DFT results

gaseous Sn(tBu)(NMe2), name: (tert-butyl)(dimethylamido)tin by B2GP-PLYP-D3(BJ)//ωB97X-D3(BJ) (remark: not checked against measurements) => ionization energy without geometry relaxation 7.36 eV, adiabatic ionisation energy 6.93 eV, vertical electron affinity (VEA) 0.30 eV, adiabatic electron affinity 0.58 eV, vertical electron detachment energy of the anion 1.11 eV
gaseous Si(OMe)3(OtBu), name: (tert-butoxy)trimethoxysilane by B2GP-PLYP-D3(BJ)//ωB97X-D3(BJ) (remark: not checked against measurements) => ionization energy without geometry relaxation 10.24 eV, adiabatic ionisation energy 9.16 eV
gaseous In(NMe3), name: (trimethylamine)indium by CCSD(T)//ωB97X-D3(BJ) (remark: not checked against measurements) => ionization energy without geometry relaxation 4.75 eV, adiabatic ionisation energy 4.71 eV
gaseous AgCl(PMe3), name: chloro(trimethylphosphine)silver by B2GP-PLYP-D3(BJ)//ωB97X-D3(BJ) (remark: not checked against measurements) => ionization energy without geometry relaxation 8.98 eV, adiabatic ionisation energy 8.67 eV
gaseous BMe3(NCMe), name: (acetonitrile)trimethylboron by ωB97M-V//ωB97X-D3(BJ) (remark: not checked against measurements) => ionization energy without geometry relaxation 9.26 eV, adiabatic ionisation energy 8.13 eV, adiabatic electron affinity 0.23 eV, vertical electron detachment energy of the anion 1.70 eV
gaseous W(PF3)2, name: bis(trifluorophosphine)tungsten by r²SCAN-D4//ωB97X-D3(BJ) (remark: not checked against measurements) => ionization energy without geometry relaxation 7.68 eV, vertical electron affinity (VEA) 1.83 eV, adiabatic electron affinity 2.12 eV, vertical electron detachment energy of the anion 2.36 eV
gaseous CuS, name: copper monosulfide by PBE0-D3(BJ)//ωB97X-D3(BJ) (remark: not checked against measurements) => ionization energy without geometry relaxation 8.57 eV, adiabatic ionisation energy 8.58 eV, vertical electron affinity (VEA) 1.90 eV, adiabatic electron affinity 1.91 eV, vertical electron detachment energy of the anion 1.90 eV
gaseous OsMe, name: methylosmium by B2GP-PLYP-D3(BJ)//ωB97X-D3(BJ) (remark: not checked against measurements) => ionization energy without geometry relaxation 7.79 eV, adiabatic ionisation energy 7.83 eV